Computed values

## amorphous HfO2 with 6.7 OH per 100 Å² of surface, reaction O-H* + HfCp(NMe2)3 → O-Hf(C5H5)(NMe2)2* + HNMe2 (HfCp(NMe2)3 = (cyclopentadienyl)tris(dimethylamido)hafnium) at a full inhibitor layer of 1,2,4-triazole (bound by triazole + OH* → C2H2N3* + H2O; 4.2 per nm²), less one molecule per cell,, 1.19 nm² cell
ωB97M-V//r²SCAN+rVV10 results
remark: not checked against measurements; a surface atom is drawn up, over an unknown barrier; from a constrained structure, not a true saddle; one patch of a glass that a learned potential made; the top may be a constrained point on the way into the layer
transition-state energy (relative to the separated reactants): 0.15 eV
shift of the transition-state energy by the inhibitor (inhibited less uninhibited surface, each at its best site): 1.95 eV

## bare Mo(110), reaction Mo(CO)6 → Mo(CO)5* + CO* at a full inhibitor layer of 3-hexyne (bound by hexyne → C6H9* + ½ H2; 3.3 per nm²), less one molecule per cell,, 1.54 nm² cell
optB88-vdW//r²SCAN+rVV10 results
remark: not checked against measurements; from a constrained structure, not a true saddle; other bonds change too; the inhibitors move aside, over an unknown barrier; the top may be a constrained point on the way into the layer
transition-state energy (relative to the separated reactants): -0.28 eV
shift of the transition-state energy by the inhibitor (inhibited less uninhibited surface, each at its best site): 4.04 eV